First-principles data

r2SCAN predicts that an O atom (bonded to 1 In and 2 Ga; 2.92 Å from the defect) at an O vacancy holding two H (charge 0; as two H on metals; the missing O was bonded to 2 In and 1 Ga; nearest metals Ga at 1.9 Å, In at 2.0 Å, In at 2.5 Å, Zn at 3.1 Å and Ga at 3.4 Å) in a-InGaZnO4 (cooling rate 3 K/ps) (remark: such values missed their lab check; a learned potential made the glass) has a nuclear quadrupole coupling constant C_Q of ¹⁷O of 6.36 MHz and an asymmetry ηQ of the quadrupole coupling tensor of 0.17.